First-principles data

Hf3Zr4GeO16 (P-42m), wavelength: 506 / HSE06 with independent particles, at 506 nm / real part of the refractive index at 506 nm from HSE06 bands (provided the direct gap exceeds the photon energy): 2.11 / birefringence Δn at 506 nm from the HSE06 band structure (for a photon energy below the direct gap): 0.061